- AuBa₂Si₂ (space group No. 12): DFT (r2SCAN) shear modulus 24.5 GPa, Young's modulus 61.6 GPa, Poisson ratio 0.26, density 6.07 g/cm³, hydrostatic bulk modulus 42.4 GPa, universal anisotropy index 0.23
- chromium(III) iodide (space group No. 12): r2SCAN+U+rVV10 volume 35 Å³ per atom
- NaLiCu2O4 (space group Cm): DFT (r2SCAN) hole mass (along b) 1.6 m_e, hole mass (at 3° from a) 25 m_e
- N₃Na₄Tc (space group No. 9): r2SCAN shifted to the HSE06 gap onset of direct absorption at 1 per μm 3.03 eV, computed onset above band gap 0.13 eV, onset of direct absorption at 10 per μm 3.98 eV, direct absorption at 589 nm 0.00 per μm, efficiency of an ideal solar cell 0.5 μm thick by direct absorption 4.1 %
- CuFe₄Pt₅ (space group No. 123): DFT (r2SCAN) resistivity times mean free path along worst axis 16.0 ×10⁻¹⁶ Ω m², spin polarisation of current 42 %
- Br₃RbTl₂ (space group No. 71): r2SCAN + SOC valence spin splitting 0.00 meV, valence spin splitting coefficient α 0.00 eV Å, conduction spin splitting 0.00 meV, conduction spin splitting coefficient α 0.00 eV Å
- Na2TiSi4O11 (space group I4/m): DFT (r2SCAN) r2SCAN gap without the coupling 3.26 eV
- AgF₄Mn (space group No. 14): r2SCAN+U elastic constant (C44) 40.2 GPa, elastic constant (C55) 16.1 GPa, elastic constant (C66) 30.5 GPa, elastic constant (C15) 4.5 GPa, elastic constant (C25) 4.9 GPa, elastic constant (C35) 17.4 GPa
- CdNdNi₄ (space group No. 216): DFT (r2SCAN) field gradient Vzz (Nd) 0.00 ×10²¹ V/m², field gradient Vzz (Ni) -1.39 ×10²¹ V/m², field gradient's asymmetry (Ni) 0.00, quadrupole coupling size (Ni) 5.43 MHz, highest NQR line (Ni) 2.72 MHz, field gradient Vzz (Cd) 0.00 ×10²¹ V/m²
- Mg₅Sc₂Zn (space group No. 38): DFT (r2SCAN) permittivity at 633 nm (ε1) -9.5, permittivity at 633 nm (ε2) 18
- LaYGa2 (space group Amm2): DFT (r2SCAN) permittivity at 633 nm (ε1) 5.2, permittivity at 633 nm (ε2) 19
- InMgSe₅Sn₂ (space group No. 36): r2SCAN+rVV10 electrons per atom (filled shells, In 5s) 1.0, band centre from the Fermi level (filled shells, In 5s) -6.39 eV, electrons per atom (filled shells, In 5p) 1.7, electrons per atom (filled shells, Sn 5s) 1.7, band centre from the Fermi level (filled shells, Sn 5s) -5.91 eV, electrons per atom (filled shells, Sn 5p) 1.8
- CuLa₄Te₃ (space group No. 13): r2SCAN+rVV10 electrons per atom (filled shells, Te 5s) 1.6, band centre from the Fermi level (filled shells, Te 5s) -11.93 eV, electrons per atom (filled shells, Te 5p) 4.4, band centre from the Fermi level (filled shells, Te 5p) -3.67 eV
- CrGa₂MgRh₄ (space group No. 123): DFT (r2SCAN) nearest neighbours (Cr–Rh) 2.59 Å, nearest neighbours (Rh–Ga) 2.59 Å, nearest neighbours (Mg–Rh) 2.63 Å
- cesium tetrabromomercurate(II) (space group No. 62): r2SCAN+rVV10 shifted to the HSE06 gap refractive index at long wavelengths 1.81, electronic permittivity 3.29, refractive index at 589 nm 1.87, birefringence at long wavelengths 0.048, birefringence at 589 nm 0.052, Abbe number 18
- LaMgSnBi (space group Pmmm): r2SCAN+rVV10 (remark: metallic, and in good metals electrons carry most of the heat) bulk over shear modulus 2.16, longitudinal sound speed 3.47 km/s, transverse sound speed 1.86 km/s, mean sound speed 2.08 km/s, Debye temperature 204 K, minimum lattice thermal conductivity 0.43 W/(m K)